Calculated properties

Task: estimate the DFT (r2SCAN) result for neutral interstitial lithium in scotlandite (PbSO₃) (simulation box of 40 atoms).
Answer: maximum host-atom displacement 0.530 angstrom

Q: What does DFT (r2SCAN) give for neutral interstitial oxygen in Ag₉Ga₂Sn (P3̄, No. 147) (simulation box of 36 atoms)?
A: The maximum host-atom displacement is 0.571 angstrom.

Q: What does PBE+D3(BJ) give for neutral interstitial copper in WSSe (P3̄m1, No. 164) (24-atom supercell, +1.5% in-plane biaxial strain, (0001)-oriented in the ordered crystal's frame)?
A: The maximum host-atom displacement is 0.093 angstrom.

Q: What does DFT-PBEsol give for neutral interstitial fluorine in cubic SrF₂ (simulation box of 24 atoms)?
A: The maximum host-atom displacement is 0.076 angstrom.

Q: What does rev-vdW-DF2 give for neutral interstitial molybdenum in Mo₂S₂SeTe (P3m1, No. 156) (simulation box of 24 atoms) (remark: doubtful: the cells may differ in a second way, such as a distortion that only some of them made, so their differences needn't come from the stated change)?
A: The maximum host-atom displacement is 1.055 angstrom.

Q: What does DFT-PBEsol give for neutral interstitial boron in B2 CoFe (simulation box of 32 atoms)?
A: The maximum host-atom displacement is 0.397 angstrom.

Task: estimate the DFT-PBE result for neutral interstitial oxygen in Mg₂SiGeO₆ (Cm, No. 8) (simulation box of 30 atoms).
Answer: maximum host-atom displacement 0.751 angstrom

Task: estimate the DFT-PBEsol result for neutral interstitial boron in rutile-type RuO₂ (simulation box of 24 atoms).
Answer: maximum host-atom displacement 0.325 angstrom

Q: What does DFT-PBEsol give for neutral interstitial hydrogen in B1 BaSe (simulation box of 32 atoms)?
A: The maximum host-atom displacement is 0.059 angstrom.

Q: What does DFT (r2SCAN) give for neutral interstitial hydrogen in L11 NiCu (simulation box of 32 atoms)?
A: The maximum host-atom displacement is 0.046 angstrom.

Task: estimate the DFT (LDA) result for neutral interstitial hydrogen in ordered Zn₀.₂₅Cd₀.₇₅Te (P4̄3m, No. 215) (simulation box of 32 atoms).
Answer: maximum host-atom displacement 0.560 angstrom

Q: What does DFT-PBEsol give for a neutral Ti interstitial in Ti (Fm-3m) (36-atom cell)?
A: The maximum host-atom displacement is 0.371 angstrom.

Task: estimate the rVV10 result for a neutral vacant sulfur site (site 2 of 2) in NiPS₃ (C2/m, No. 12) (simulation box of 30 atoms).
Answer: maximum host-atom displacement 0.330 angstrom

Task: estimate the DFT (r2SCAN) result for neutral interstitial copper in ordered CdS₀.₇₅Se₀.₂₅ (P3m1, No. 156) (simulation box of 32 atoms).
Answer: maximum host-atom displacement 0.135 angstrom

Task: estimate the DFT (LDA) result for neutral interstitial hydrogen in La₂NiSi₃ (P6̄m2, No. 187) (simulation box of 24 atoms).
Answer: maximum host-atom displacement 0.090 angstrom

Q: What does DFT-PBE give for a neutral Co interstitial in V2CoNiSi2 (P-4m2) (24-atom cell)?
A: The maximum host-atom displacement is 0.091 angstrom.